Simulation summary

Ti4CN (I-4m2) | HSE06 hybrid DFT | theoretical band gap 0.00 eV
tetragonal Hg5S3Te2 (No. 119) | PET-MAD-S 1.6 (machine-learned potential) | average volume per atom 29.6 A^3/atom
Hf8Rh2AgAu (I4/mmm) | HSE06 hybrid DFT | average volume per atom 19.7 A^3/atom
tetragonal PtAuCaGe2 (No. 119) | PET-OMAD-S (machine-learned potential) | isotropic shear modulus μ (Hill approximation) 16.90 GPa | VRH-averaged elastic modulus E 47.88 GPa | elastic modulus C11 141.0 GPa | elastic modulus C12 53.37 GPa | elastic modulus C13 81.25 GPa | elastic modulus C33 158.0 GPa
trigonal KCsSbF6 (No. 156) | DFT (PBEsol) | wavenumber of the lowest-lying optical phonon at the Brillouin zone centre (negative if imaginary) 30.11 cm-1
tetragonal Nb2Si (No. 140) | r²SCAN-L | theoretical band gap 0.00 eV
Nb2Zr2C3 (R3m) | PET-OMAD-S (machine-learned potential) | elastic modulus C44 46.95 GPa | VRH Poisson's ratio 0.313 | vL (polycrystal) 6.360 km/s | shear sound speed (polycrystalline) 3.318 km/s | Debye temperature derived from elastic moduli 466.4 K
orthorhombic Bi2Ti4Sb5As (No. 38), -1.2% biaxial strain parallel to (010) | HSEsol | average volume per atom 20.3 A^3/atom
Tl4IrO4 (C2/m) | r2SCAN meta-GGA | wavenumber of the lowest-lying optical phonon at the Brillouin zone centre (negative if imaginary) 42.66 cm-1
cubic BiOsNb (No. 216) | PBEsol+DMFT | theoretical band gap 0.36 eV
trigonal Li4Se3S (No. 156) | PBE0 | average volume per atom 18.6 A^3/atom
ZnC4H4Se4 (C2) | DFT (PBEsol) | isotropic shear modulus μ (Hill approximation) 8.36 GPa | VRH-averaged elastic modulus E 21.45 GPa | VRH Poisson's ratio 0.282 | vL (polycrystal) 3.012 km/s | shear sound speed (polycrystalline) 1.659 km/s